DFT results

Calculations on AlYH$_{6}$ in R$\bar{3}$m with r²SCAN yield a density of 3.00 g cm⁻³, an energy above the lowest-energy combination of other phases of 36 meV per atom and a crystal binding energy relative to isolated atoms of 3.07 eV atom⁻¹.

With r²SCAN, we obtain for magnesium silicon arsenide in C222 an average volume per atom of 23.3 Å^3/atom.

With r2SCAN+rVV10, we obtain for Cs$_{3}$Si$_{2}$Cl$_{11}$ in P$\bar{4}$2m a density of 2.69 g cm⁻³, an energy above the lowest-energy combination of other phases of 55 meV per atom and a crystal binding energy relative to isolated atoms of 3.42 eV atom⁻¹.

Calculations on PdNiCs$_{2}$F$_{6}$ in P4/mmm with r2SCAN+U yield a formation enthalpy of -2.36 eV atom⁻¹.

Calculations on OsSbAs in P21/c with r²SCAN yield a formation enthalpy of -0.14 eV atom⁻¹.

With r²SCAN, we obtain for LaNi5 in F-43m a largest local moment of 0.97 μB, a J$_{s}$ of 0.35 T, a magnitude of the spin polarization at the Fermi level of 83 % and a ferromagnetic stabilization energy relative to the lowest competing magnetic order of 26 meV per magnetic atom.

With r2SCAN+U, we obtain for VCr$_{2}$O$_{6}$ in P2$_{1}$/c an average volume per atom of 9.7 Å^3/atom.

With r2SCAN+D4, we obtain for AuIF$_{8}$ in P$\bar{1}$ a net magnetization of 0.00 μB/atom.

Calculations on Hf$_{2}$GeO$_{6}$ in P$\bar{1}$ with PBE yield an average volume per atom of 11.4 Å^3/atom.

With r²SCAN, we obtain for FeMn$_{8}$Ge in P4/n an average volume per atom of 14.0 Å^3/atom.

With a calculation of effective masses (r2SCAN on HSE06's structure, without spin-orbit coupling), we obtain for BiCaLi in P$\bar{6}$2m a minimum eigenvalue of the hole effective-mass tensor of 0.30 m₀, a maximum eigenvalue of the hole effective-mass tensor of 0.63 m₀, a m*$_{DOS}$,h of 0.59 m₀, an energy separation between the highest and second-highest valence bands at the VBM k-point of 0.04 eV and a minimum energy spacing between the highest and second-highest valence bands near the band edge of 0.00 eV.

With an optimally tuned hybrid with spin-orbit coupling, we obtain for La$_{2}$OS$_{2}$ in P2$_{1}$/c a theoretical energy gap of 3.82 eV.

Calculations on TiCa$_{2}$F$_{6}$ in Immm with r²SCAN yield a net magnetization of 0.22 μB/atom.

Calculations on olivine-type InLiGeO$_{4}$ with r²SCAN yield an average volume per atom of 11.7 Å^3/atom.

With PBEsol, we obtain for Bi$_{2}$CdBa$_{2}$ in Ibam a net magnetization of 0.00 μB/atom.

Calculations on NiZr2S4 in C2/m with r²SCAN yield a density of 4.75 g cm⁻³, an energy above the lowest-energy combination of other phases of 86 meV per atom, a crystal binding energy relative to isolated atoms of 5.46 eV atom⁻¹ and an electronic density of states at the Fermi level N(E$_{F}$) of 0.27 per eV per atom.

With r²SCAN, we obtain for Mn4Ni7Cu2Ge3 in R3m a largest local moment of 3.69 μB, a J$_{s}$ of 1.09 T, a magnitude of the spin polarization at the Fermi level of 43 % and a ferromagnetic stabilization energy relative to the lowest competing magnetic order of 63 meV per magnetic atom.

Calculations on Ca$_{2}$Cs$_{3}$Cl$_{7}$ in I4/mmm with r²SCAN yield a r2SCAN electronic dielectric constant of 2.53.

With HSE06 (with PBE's spin-orbit coupling added), we obtain for NaBiO2 in C2/c (gap: HSE06, wavelength: 589, thickness: 500) a theoretical E$_{g}$^dir − E$_{g}$ (with SOC) of 0.01 eV.

With r²SCAN, we obtain for FeNiSe$_{4}$ in P2$_{1}$/c a density of 6.95 g cm⁻³ and a crystal binding energy relative to isolated atoms of 3.54 eV atom⁻¹.

Calculations on NOCl$_{2}$ in P2$_{1}$ with r2SCAN+D4 yield a density of 1.90 g cm⁻³.

With r²SCAN, we obtain for Hg$_{2}$SrGe$_{2}$ in I4/mmm a net magnetization of 0.00 μB/atom.

Calculations on Be$_{2}$SiC$_{2}$ in P4$_{2}$/nmc with PBE yield a formation enthalpy of -0.04 eV atom⁻¹.

With r²SCAN, we obtain for the (111) surface of PtCu3 in Pm-3m an E$_{vac}$ − E$_{F}$ of 4.98 eV.

Calculations on WBiLuO$_{6}$ in P2$_{1}$ with HSE06 yield a theoretical energy gap of 3.46 eV.

With r²SCAN, we obtain for CaEu$_{2}$B$_{2}$O$_{6}$ in R$\bar{3}$m an average volume per atom of 12.8 Å^3/atom.

Calculations on zirconium(III) chloride in C2/m with r2SCAN+rVV10 yield a net magnetization of 0.00 μB/atom.

Calculations on Fe2O3 in C2/c (transition: Curie) with r2SCAN+U+rVV10 fit to orders yield a Weiss temperature θ from a fit to spin-configuration energies of -1372 K. Experimentally, Fe2O3 (hematite, R-3c) has a Curie-Weiss temperature of -2940 K.

Calculations on Ag3AuP6 in P-1 with r²SCAN yield an average volume per atom of 19.5 Å^3/atom.

Calculations on NbCoBe4 in Cmmm with r²SCAN yield a net magnetization of 0.00 μB/atom.

With r2SCAN+D4, we obtain for Li3MoBr6 in R32 a formation enthalpy of -1.34 eV atom⁻¹.

Calculations on Fe$_{3}$Cl$_{8}$ in P$\bar{3}$ with r2SCAN+U+rVV10 yield a largest local moment of 3.84 μB, a J$_{s}$ of 0.24 T and a ferromagnetic stabilization energy relative to the lowest competing magnetic order of -63 meV per magnetic atom.